* monoclinic La3 Pt2 Zn4 (space group C2/m, monoclinic): DFT-r2SCAN average volume of lanthanum atoms by Bader partitioning 22.3 Å³, average volume of platinum atoms by Bader partitioning 28.5 Å³, average volume of zinc atoms by Bader partitioning 19.5 Å³